{"formula": "Ba2SrSnTe4", "sg": "Amm2, no. 38", "xc": "PBEsol0", "calculated energy band gap [eV]": 2.1}
{"formula": "Au2AgIn2Sn", "sg": "P-4m2", "xc": "r²SCAN+D3(BJ)-ATM", "electronic density of states near the Fermi level (within about 0.4 eV) [states/eV per atom]": 0.342}